Calculated properties

Task: estimate the rev-vdW-DF2 result for Mo(CH2CHCH2)Cp(CO)2 adsorbed on Mo(110) precovered with 9.1 CO per nm² (1.75 nm² cell).
Answer: shortest bond from adsorbate Mo to surface Mo 2.84 Å, shortest C-Mo distance (adsorbate C, surface Mo) 2.14 Å, shortest H-Mo distance (adsorbate H, surface Mo) 2.00 Å, shortest O-Mo distance (adsorbate O, surface Mo) 2.11 Å, longest Mo–C bond in the adsorbed species 2.48 Å and longest C–H bond in the adsorbed species 1.17 Å